Computed values

## Si3N4 film on the Si(001) substrate, added F atom (bonded to 1 Si at 1.65 Å; 0.6 Å into the Si from the interface) at an N vacancy with added 2 F (charge +1; 0.2 Å into the Si from the interface) in a stack
PBEsol ΔSCF on HSE06 geometries results
remark: atoms' shifts narrowly missed their lab check; one small model of the interface
Si-VBM-referenced F 1s binding energy E_b with single-line calibration to experiment: 685.94 eV

## HfO2(001) (monoclinic, clean surface), F atom (in F4Mo; bonded to Mo; F-Mo 1.86 Å) of reacted MoF6 (split into F4Mo (on Hf and O) and 2 × F (on Hf)), coverage 0.95 per nm²
r²SCAN ΔSCF on r²SCAN+rVV10 geometries results
remark: its lab check passed, but had no case like this; the surface is metastable, as it has a lower form; other products may be lower
binding energy E_b of the fluorine 1s level with respect to the vacuum level of the surface without adsorbates (calibrated to one measured line): 690.70 eV

## bare β-Ga2O3 (010) surface, F atom (in F4Mo; bonded to Mo, and to Ga of the surface; F-Mo 2.15 Å, F-surface Ga 1.87 Å) of reacted MoF6 (split into F4Mo (on Ga and O) and 2 × F (on Ga)), coverage 0.73 per nm²
HSE06 ΔSCF on r²SCAN+rVV10 geometries results
remark: its lab check passed, but had no case like this; the surface is metastable, as it has a lower form; other products may be lower
binding energy E_b of the fluorine 1s level with respect to the vacuum level of the surface without adsorbates (calibrated to one measured line): 691.40 eV

## (100)-oriented orthorhombic Hf0.5Zr0.5O2 on amorphous SiO2, added F atom (bonded to 1 Hf at 2.11 Å and 1 Zr at 2.16 Å with an angle of 125°; 0.7 Å into the orthorhombic Hf0.5Zr0.5O2 from the interface) at an O vacancy with added F (charge -1; 0.7 Å into the orthorhombic Hf0.5Zr0.5O2 from the interface) in a stack
HSE06 ΔSCF results
remark: atoms' shifts narrowly missed their lab check; one small model of the interface; the alloy is an ordered stand-in
core-level F 1s binding energy (from the valence band maximum of orthorhombic Hf0.5Zr0.5O2, calibrated to one measured line): 681.85 eV